Calculated properties

| crystal | space group | system | method | remark | result |
|---|---|---|---|---|---|
| zinc-blende GaAs | F-43m | Cu on Ga's site next to Ga on As's site, in its lowest form at each charge | HSEsol | - | min eig(Pij), elastic dipole tensor, q = -1, EF − E_VBM = 0 (positive for expansion) -8.7 eV; P2 (principal elastic dipole components ordered P1 ≤ P2 ≤ P3, positive = expansive), q = -1, EF = E_VBM 0.5 eV; largest elastic dipole eigenvalue at charge -1, Fermi energy at the valence-band maximum (positive if the lattice expands) 5.9 eV |
| B4 zinc oxide | - | platinum dopant on a zinc site, -1 charge state with 1 unpaired electron, Pt relaxed away from the lattice site, without free-carrier scattering, 1e20 defects per cm³, orientationally averaged | r2SCAN + T-matrix and Boltzmann transport | this method missed its lab check on dopants that give free carriers; leaves out scattering by the defect's spin or reorientation | κL (300 K, defect mass perturbation only) 30.7 W m-1 K-1 |
| AgCl (100) surface | - | reaction Ag* + Cl* + HI(g) → AgI* + HCl(g) at a top Ag atom (originally bonded to 4 Cl), surface unit cell of 1.81 nm² | ωB97M-V//r2SCAN+rVV10 | not checked against measurements; the whole slab distorted, so it may not be the real surface | ligand-uptake reaction energy -0.65 eV |
| tantalum adatom on the silicon-terminated (101̄2) face of C40-phase TaSi₂ | - | lowest-energy termination, no surface reconstruction | RPBE | the same calculation in r2SCAN missed its lab check on pure metals' adatoms; its lowest form is Ta on Si's site plus Si adatom; a lower path may exist; uses lower magnetic states in which it wasn't relaxed; this ideal face wouldn't be stable in equilibrium | height of the saddle point above the unreconstructed defect for motion across [010] 2.05 eV |
| 4H-silicon carbide | - | vanadium dopant on a silicon site adjacent to a chlorine dopant on a carbon site, 4H polytype, charge +3, spin 1/2, on the quasi-cubic site of C and the quasi-cubic site of Si, about Cs symmetry, nucleus: V with 4 C at 1.88 to 2.22 Å, 1 Cl at 2.47 Å and 3 Si at 2.57 to 2.62 Å, part of the defect and with the most spin | PBEsol on HSE06 geometries | transition-metal guests' couplings missed their lab check; the orbital term is left out, and may be large | Fermi contact contribution to the ⁵¹V hyperfine coupling -97.4 MHz; dipolar ⁵¹V hyperfine coupling T (A∥ = a_iso + 2T) -75.2 MHz |
| a single Fe adatom on bare AlN(10-10) | - | - | r2SCAN+rVV10 | - | shortest distance to an N atom at the most stable adsorption site 1.94 Å; vertical adatom height in the most favourable adsorption site, referenced to the clean surface's outermost atom 1.65 Å; QTAIM (Bader) charge at the minimum-energy site 0.02 e; absolute Hirshfeld spin moment of the adatom at its most stable site 3.76 μB |
| association complex formed by WHBr₄ and AlH₃ in the gas phase before they exchange ligands to yield WH₂Br₃ and AlH₂Br | - | multiplicity: doublet | ωB97X-D3(BJ) | - | tungsten–bromine distance for the bond that the reaction cleaves 2.44 Å; W-Br Mayer bond order (bond broken by the reaction) 1.17; aluminum–hydrogen distance for the bond that the reaction cleaves 1.74 Å; Al-H Mayer bond order (bond broken by the reaction) 0.36; W-H internuclear distance for the bond formed in going from reactants to products 1.80 Å; tungsten-hydrogen bond order from Mayer analysis for the bond that the reaction forms 0.53 |
| rutile tin dioxide | - | palladium dopant on a tin site, lowest-energy structure taken separately for each charge | DFT-HSE06 | the supercell may bias an open shell's anisotropy; not checked against measurements | dE_f/dε_∥ ((001) biaxial strain, tension positive, charge state -1, EF = E_VBM) 27 meV/%; dE_f/dε (uniaxial stress ∥ [100], tensile ε > 0, q = -1, EF = E_VBM) 6 meV/% |
| amorphous Ga-Zn mixed oxide with a molar Ga-to-Zn ratio of 2:1 | - | Zn atom (bonded to 4 O; to 3 O without the defect; 3.92 Å from the defect) at interstitial H (charge +1; as a hydroxyl; nearest metals Ga at 2.4 Å, Zn at 2.5 Å, Ga at 2.6 Å, Ga at 3.0 Å and Ga at 3.1 Å) | DFT-r2SCAN | not checked against measurements; a learned potential made the glass; without the cell's charged background, about 0.2 eV higher per unit of positive charge; with the core hole its sign may differ | Zn 1s BE shift (initial state only) vs. mean Zn BE of the defect-free film 0.12 eV; Zn 1s binding energy shift in the initial-state approximation, relative to the same atom without the defect -0.22 eV |
| bare NiSi (010) substrate (Pnma axes, b < a, c) | - | C atom (bonded to 3 H and O; one of 4 alike) of intact adsorbed Ti(OMe)4, surface coverage 0.89 nm⁻² | RPBE ΔSCF on r2SCAN+rVV10 geometries | not checked against measurements; the thin slab distorts; the surface is metastable, as it has a lower form; partly dissociated, with a bond stretched by over 18% | core-level C 1s binding-energy shift (relative to C bonded to 3 H and O in gaseous Ti(OMe)4, after adding the adsorbate-free surface's work function) -0.56 eV |
| amorphous In-Ga mixed oxide with a molar In-to-Ga ratio of 1:2 | - | Ga atom (bonded to 4 O; 3.73 Å from the defect) at interstitial H (charge -1; as H on metal; nearest metals Ga at 1.6 Å, Ga at 2.0 Å, Ga at 2.9 Å, Ga at 3.0 Å and In at 3.1 Å) | LAK on r2SCAN geometries | such values missed their lab check; a learned potential made the glass; usually not the lowest form at this charge | gallium-71 quadrupolar coupling C_Q -17.4 MHz |
| reaction O2* → 2 O* on Ru(10-15) precovered with 2.2 tmm per nm² | - | 1.35 nm² cell, tmm: trimethylenemethane | RPBE//rev-vdW-DF2 | not checked against measurements; the layer rearranges into a lower form than its reference; an adsorbed state may be short-lived; it may split as it lands; the search may have missed a lower arrangement of the layer | surface reaction energy ΔE, each adsorbate in its own cell -3.42 eV |
| decomposition of HCOOH* into CHOH* and O* over Ir(111) with MeCp preadsorbed at 1.9 × 10¹⁴ cm⁻² | - | 1.61 nm² surface supercell | optB88-vdW//rev-vdW-DF2 | the same calculation in rev-vdW-DF2 missed its lab check on clean surfaces' barriers; the clean surface's cell may differ in width | change in transition-state energy from the clean surface, with both energies relative to the gas -0.10 eV |
| WSi2 | I4/mmm | Hf migration by the vacancy mechanism, on W's site, paired with a vacancy of W, rich limits set by the pure elements or spontaneous vacancies, ignoring other compounds | DFT-r2SCAN | this method missed its lab check; may not be converged with the cell's size; an upper bound; diffusion in real samples may be far faster | Ea for diffusion, equilibrium cv, W-rich 10.15 eV; Ea for diffusion, equilibrium cv, Si-rich 9.21 eV |
| bare β-Si3N4(10-10) | - | N atom (in C6H6N; bonded to H and C, and to Si of the surface) of reacted aniline (split into C6H6N (on Si) and H (on N)), coverage 0.76 per nm² | r2SCAN on r2SCAN+rVV10 geometries | other products may be lower | ground-state q_Bader(N) -1.55 e; final-state Bader charge of N, including the core-hole charge -1.38 e; ΔN_Bader of the adsorbate (core-hole state minus ground state, overestimates charge transfer) 0.21 |
| β-Ga2O3 | C2/m | N on O's site next to a vacancy of O, on the O site with 3 Ga neighbours at a mean 1.91 Å and the O site with 4 Ga neighbours at a mean 2.01 Å, net spin 0 μB at charge +1 and 1 μB at charge 0, in a metastable form at charge +1 | DFT-HSE06 | one charge is never the lowest (negative U); one vibration describes it poorly; the host also self-traps holes; from an extrapolated curve; such barriers missed their lab check, and real ones can be far lower | Eb (Marcus), hole capture, q = 0 0.19 eV |
| NiSi2 | Fm-3m | cleavage on the (100) plane, fluorite-type structure | DFT-r2SCAN | this method missed its lab check; leaves out plastic flow and lattice trapping | ideally brittle (Griffith) mode I toughness, minimised over crack front orientation 0.70 MPa m^0.5; Griffith fracture toughness K_Ic (max. over crack front orientations) 0.75 MPa m^0.5 |
| an O vacancy with added 2 H near the interface of amorphous HfO2 on amorphous Al2O3 | - | 0.1 Å into the amorphous Al2O3 from interface 1 | DFT-HSE06 | one site in one model; a lower structure may be missing; the passivant doesn't stay bonded at the defect; includes a wider rearrangement of the stack; not checked against measurements | total binding energy with respect to 2 isolated H atoms (positive = stable), Fermi level at the a-HfO₂ valence band edge 10.70 eV; total binding energy with respect to 2 isolated H atoms (positive = stable), Fermi level at the middle of the a-HfO₂ band gap 5.15 eV |
| the gas-phase protolysis WOClI3 + HI → WOI4 + HCl | - | - | PBE0-D3(BJ)//ωB97X-D3(BJ) | the same calculation in ωB97M-V missed its lab check on transition metals' reaction enthalpies | 298 K reaction enthalpy 2.9 kJ mol⁻¹ |
| HfF₄ (100) surface | - | ligand transfer F* + SiCl3(CH3) → Cl* + SiFCl2(CH3), which hands Cl to a top Hf atom (originally bonded to 6 F), surface unit cell of 1.52 nm² | r2SCAN+rVV10 | not checked against measurements | ΔE_ads before reaction (negative if bound) -0.77 eV; energy change of reaction, separated reactants to products after desorption -0.28 eV; energy change from the separated reactants to the products as adsorbed, desorption not included -0.86 eV; desorption energy of the product molecule 0.57 eV |
| amorphous InGaZnO₄ with 6.9 OH/nm² | - | gain peak (mostly the O-H stretch of weakly hydrogen-bonded OH bonded to two Zn) in the infrared difference spectrum (after less before, reacting groups only, field normal to the surface, 20 cm-1 line width) of the step O-AlCl2* + H2O → O-AlCl(OH)* + HCl (earlier: AlCl3 monomer binds at O-H and loses Cl as HCl), 1.2 nm² supercell | r2SCAN+rVV10 | such values missed their lab check in r2SCAN+rVV10; one small patch, and a learned potential made the glass; noisy force constants; the product may have lower forms | ω_harm 3733 1/cm |
| CH₃CH(CH₃)NH₂ adsorbate on Al/Cu-terminated θ-phase CuAl₂(101) | - | - | rev-vdW-DF2 | - | ΔE_ZPE,ads 0.06 eV; Bader charge on the adsorbate (net) -0.10 e; work function change upon adsorption at one adsorbate per 1.41 nm² -0.81 eV; wavenumber of the stiffest harmonic adsorbate mode 3318 1/cm |
| second TS of aqueous Si–Ge bond scission by the HF/H₃O⁺ pair in Si(OH)₃-GeH₃ (a molecular model of SiGe) | - | 3 further explicit waters, etchant at 1 mol/L, its parts already together, associative path; at this point: Si-Ge breaks | B3LYP-D4/C-PCM | - | Si–Ge distance to the leaving group 3.214 Å; imaginary frequency magnitude 84 1/cm |
| hydroxylated monoclinic ZrO₂(1̄11) surface (4.5 bridging OH/nm²) | - | Cl atom (in Cl4Ta; bonded to Ta, and to Zr of the surface; accepting an H bond from O; Cl-Ta 2.63 Å, Cl-surface Zr 2.75 Å) of the adsorbed product of the step O-H* + TaCl5 → O-TaCl4* + HCl, surface coverage 0.75 nm⁻² | HSE06 ΔSCF on r2SCAN+rVV10 geometries | its lab check passed, but had no case like this; the product may have lower forms | binding energy Eb of the chlorine 2p3/2 level with respect to the vacuum level of the surface without adsorbates (calibrated to one measured line) 203.14 eV |